Simulation summary

| Compound | Symmetry | System | Theory | Work function [eV] |
|---|---|---|---|---|
| Y4RhIr2 | R-3m | (01-12) surface, ending in 2 Y over 2 Ir | r2SCAN | 2.61 |